First-principles data

Within binary-encounter-Bethe (BEB) theory on G0W0 levels//ωB97X-D3(BJ), gaseous RhHF2 (name: difluorohydridorhodium) (remark: not checked against measurements) is found to have a peak electron-impact total ionization cross section (TICS) of 8.13 Å² and an electron impact energy at maximum σ_ion of 100 eV. Within binary-encounter-Bethe (BEB) theory on G0W0 levels//ωB97X-D3(BJ), gaseous TeMe2 (name: dimethyltellurium) (remark: this method missed its lab check) is found to have a peak electron-impact total ionization cross section (TICS) of 12.5 Å².